{"compound": "adsorbed cyclic CH(Si)CHCHCHCH on the Si-terminated RhSi(011) surface (MnP structure type, lattice parameters b < a < c)", "method": "optB88-vdW//rev-vdW-DF2", "remark": "the same calculation in rev-vdW-DF2 missed its lab check", "E_f [SiH4(g)/CH4(g)/H2(g) reference] [eV]": 4.57}
{"compound": "regular Si-Si bond near the interface of SiO2 on Si(001) under 1.5% biaxial tension", "system": "1.5 Å into the Si from interface 1, at a site bonded to 1 O + 3 Si", "method": "hybrid DFT (HSE06)", "remark": "one site in one model", "net spin magnetic moment in charge state +2 [Bohr magnetons]": 0.00, "closest Si–Si distance across the vacancy at charge +2 [Å]": 3.70}
{"compound": "H adsorbed on clean Ni(110), coverage 23.6 nm⁻²", "system": "reaction 1/2 H2(g) → H(surface), 0.68 nm² cell", "method": "rev-vdW-DF2//r²SCAN+rVV10", "remark": "r2SCAN+rVV10 missed its lab check; its electronic state is in doubt", "mean energy of reaction for building up this coverage from zero [eV]": -0.37, "mean ΔE_rxn from 17.7 nm⁻² up to this coverage [eV]": -0.20}
{"compound": "low quartz (SiO2)", "system": "N-B pair (N_O–B_Si), charge -1, spin 1/2, about C1 symmetry, nucleus: Si with 3 O at 1.63 Å and 1 N at 1.69 Å, 1.69 Å from the atom with the most spin", "method": "PBEsol on HSE06 geometries", "remark": "the isotropic part lacks core polarization", "isotropic part of the ²⁹Si hyperfine tensor [MHz]": 40.5, "²⁹Si dipolar hyperfine coupling T (A∥ = a_iso + 2T) [MHz]": -2.17}
{"compound": "AlH(CH3)2Cl* → AlH(CH3)2* + Cl* on Al/Co-terminated CoAl(110)", "method": "r²SCAN+rVV10//rev-vdW-DF2", "remark": "this method puts whole depositions too far uphill; the slab's lower magnetic state isn't used", "ΔE_rxn (species adsorbed separately) [eV]": -0.56}
{"compound": "the reaction Ru(CO)* → Ru* + CO* on Ru(0001) precovered with 9.8 CO per nm²", "system": "1.02 nm² cell", "method": "harmonic transition-state theory on optB88-vdW//rev-vdW-DF2", "remark": "the same calculation in rev-vdW-DF2 missed its lab check on clean surfaces' barriers; an adsorbed state may be short-lived; only an estimate, as no saddle converged; may be too fast, as any rise to the separated fragments isn't counted", "log10 of the forward rate coefficient in s⁻¹ at 200 °C": 11.5, "log10 of the forward rate coefficient in s⁻¹ at 300 °C": 11.7, "log10 of the forward rate coefficient in s⁻¹ at 400 °C": 11.9}
{"compound": "exchange reaction MoOF4(g) + SiH2Cl2(g) → MoOClF3(g) + SiH2ClF(g)", "method": "PBE0-D3(BJ)//ωB97X-D3(BJ)", "remark": "not checked against measurements", "Δ‡H at 298 K (singlet PES, referenced to separated reactants) [kJ mol⁻¹]": 52.2}
{"compound": "sp²-bonded a-BN", "system": "one Ne atom, at one cell's lowest site, centred 2.86 Å from the nearest atom of the undisturbed glass, closest contact Ne to N 2.90 Å, at rest", "method": "r²SCAN+rVV10", "remark": "the glass is a bond-switching model", "Bader charge on Ne [e]": -0.03, "maximum displacement magnitude among the glass matrix atoms [Å]": 0.04, "strain energy E_strain of the host glass [eV]": 0.00}
{"compound": "RhCl(CO)* → RhCl* + CO* on Rh(111) precovered with 3.0 Cl atoms/nm²", "system": "1.01 nm² cell", "method": "RPBE//rev-vdW-DF2", "remark": "this method puts whole depositions too far uphill", "ΔE_rxn (species adsorbed separately) [eV]": 0.52}
{"compound": "reaction Ir(EtCp)(cod)* → Ir(cyclo[CCH2CH2CHCHCH2CH2CH])(EtCp)* + H* on Ir(111) precovered with 5.6 NH per nm²", "system": "1.61 nm² cell, cod: 1,5-cyclooctadiene", "method": "rev-vdW-DF2", "remark": "this method missed its lab check on clean surfaces' barriers; the layer has a lower arrangement that the search missed; the layer rearranges into a higher form than its reference, and a lower one may exist; the search may have missed a lower arrangement of the layer", "E_a from the adsorbed reactant [eV]": 1.34}
{"compound": "(100) surface of Si0.5Ge0.5 in the 2×1 reconstruction with one F at each end of every dimer", "system": "etch step (*GeF)(*Si)2SiF + HF(g) → (*GeF)(*Si)SiF2 + *SiH (HF breaking the Si-Si back bond), at the Si that starts bonded to F at 1.60, Si at 2.35, Si at 2.36 and Ge at 2.47 Å, whose 2.36 Å bond breaks, 1.22 nm² cell", "method": "r²SCAN+rVV10", "remark": "not checked against measurements; one random arrangement of the alloy", "energy of adsorption before reaction (negative = favourable) [eV]": -0.59, "product energy minus the sum of the isolated reactant energies [eV]": -0.94}
{"compound": "amorphous oxide with a metal composition of In:Ga:Zn = 1:3:6", "system": "O atom (bonded to 1 In and 3 Zn; 3.94 Å from the defect) at interstitial H (charge +1; as a hydroxyl; nearest metals Zn at 2.4 Å, Zn at 2.5 Å, Zn at 2.5 Å, Zn at 2.6 Å and Ga at 2.8 Å)", "method": "LAK on r²SCAN geometries", "remark": "such values missed their lab check; a learned potential made the glass", "¹⁷O C_Q [MHz]": -3.33}